First-principles data

1. Ni4Ir3 [I4/mmm]: DFT (r2SCAN) formation energy per atom 0.06 eV atom⁻¹
2. rhombohedral Ti₈C₂N₃ [#166]: DFT (r2SCAN) formation energy per atom -1.31 eV atom⁻¹
3. MgCdZn2Se4 [I-42m]: r²SCAN+rVV10 formation energy per atom -0.94 eV atom⁻¹
4. orthorhombic InMg₂SbN₄ [#31]: r²SCANh formation energy per atom -0.44 eV atom⁻¹
5. luzonite-type AlGa₃As₄: DFT (r2SCAN) formation energy per atom -0.49 eV atom⁻¹
6. trigonal Hf₃₆F [#164], without spin polarization: DFT (r2SCAN) formation energy per atom -0.10 eV atom⁻¹
7. monoclinic Nb₃Ta₆Te₂S₃ [#11]: DFT (r2SCAN) formation energy per atom -0.62 eV atom⁻¹
8. hexagonal AlNiTh [#189]: DFT (r2SCAN) formation energy per atom -0.60 eV atom⁻¹
9. CsYZnTe3 [Cmcm]: DFT (r2SCAN) formation energy per atom -1.32 eV atom⁻¹
10. Pd5Au7 [C2/m]: r²SCAN+rVV10 formation energy per atom -0.11 eV atom⁻¹
11. trigonal Mg₂SrN₂ [#164]: r²SCAN+rVV10 formation energy per atom -0.93 eV atom⁻¹
12. Dy2AsSe [Pmmn]: r²SCAN+rVV10 formation energy per atom -2.02 eV atom⁻¹
13. monoclinic Ag₂TeSe [#8]: r²SCAN+rVV10 formation energy per atom 0.01 eV atom⁻¹
14. SnTe3 [P21/m]: optB86b-vdW formation energy per atom -0.07 eV atom⁻¹
15. cubic InMg₆LiO₈ [#225]: DFT (r2SCAN) formation energy per atom -2.69 eV atom⁻¹
16. YNi4Pt [Cmmm]: DFT (r2SCAN) formation energy per atom -0.47 eV atom⁻¹
17. InAlO3 [P63/mmc]: r²SCAN+rVV10 formation energy per atom -2.62 eV atom⁻¹
18. trigonal MgCuNaTe₂ [#156]: r²SCAN+rVV10 formation energy per atom -0.75 eV atom⁻¹
19. spinel MgTm₂Se₄: r²SCAN+rVV10 formation energy per atom -1.97 eV atom⁻¹
20. tetragonal RuSr₂N₂ [#139]: r²SCAN+rVV10 formation energy per atom -0.64 eV atom⁻¹
21. monoclinic Hf₇CrZn₁₆O₃₂ [#12]: DFT (r2SCAN) formation energy per atom -2.40 eV atom⁻¹
22. thortveitite-type scandium pyrogermanate: DFT (r2SCAN) formation energy per atom -2.75 eV atom⁻¹
23. tetragonal Zn₂SiSe₄ [#82]: hybrid DFT (HSE06) formation energy per atom -0.69 eV atom⁻¹
24. Mn2Ge [Pnma]: DFT (r2SCAN) formation energy per atom -0.17 eV atom⁻¹